First-principles data

Compound  System  Method  Bader partial charge of the reacting nitrogen atom at the transition state [e]
diamond (110) face with all other surface sites capped by H atoms  reaction H(g) + NH2* → NH* + H2(g) (abstraction by a radical) at a surface C atom, a neighbouring C bears H, 1.07 nm² cell  r2SCAN+rVV10  -0.90